First-principles data

Crystal & Symmetry & Case & Method & Result \\
\hline
HfV$_{2}$MoO$_{10}$ & Pmn2$_{1}$, no. 31 & - & G0W0 from r2SCAN & computed smallest vertical QP gap minus fundamental QP gap (G₀W₀ without e–h interaction) 0.08 eV \\
AgAl$_{2}$F$_{7}$ & Imma, no. 74 & - & DFT (r2SCAN) & volume per atom 12.2 Å³ per atom \\
PtSc$_{6}$Cl$_{10}$ & P-1, no. 2 & - & DFT (r2SCAN) & volume per atom 24.2 Å³ per atom \\
B$_{4}$AsP$_{3}$ & P6$_{3}$mc, no. 186 & - & r2SCAN+rVV10 & formation enthalpy -0.38 eV atom⁻¹ \\
Pt$_{4}$Si$_{3}$As & P2$_{1}$, no. 4 & - & DFT-PBEsol & volume per atom 15.6 Å³ per atom \\
KSi$_{3}$As$_{3}$ & Pbam, no. 55 & - & DFT (r2SCAN) & volume per atom 25.6 Å³ per atom \\
ordered Mg$_{0.125}$Zn$_{0.875}$O & Cm, no. 8 & neutral Zn-site vacancy (V$_{\mathrm{Zn}}$), Zn-rich & DFT (r2SCAN) & formation enthalpy 6.22 eV \\
Bi$_{2}$Mo$_{3}$O$_{12}$ & Pba2, no. 32 & - & DFT (r2SCAN) & formation enthalpy -1.90 eV atom⁻¹ \\
YB3O6 & C2/c & (001) surface & DFT (r2SCAN) & surface formation energy 0.39 J/m^2 \\
La3GaC & Pnma & (100) surface & DFT (r2SCAN) & surface formation energy 0.79 J/m^2 \\
ilmenite-type CaSnO$_{3}$ & - & - & hybrid DFT (HSE06) & HSE06 Fermi surface complexity factor for electrons 1; HSE06 electron effective mass along the lightest direction 0.36 m₀; HSE06 electron effective mass along the heaviest direction 0.45 m₀; assured n-type complexity factor calculated with the HSE06 hybrid functional 1; assured DOS mass m$_{d}$* for electrons from HSE06 0.38 m₀; min[E$_{CB2}$(k) − E$_{CB1}$(k)] for k near the CBM (HSE06, up to 5 eV) 3.45 eV \\
LuIn3O6 & R32 & - & DFT (r2SCAN) & volume per atom 13.0 Å³ per atom \\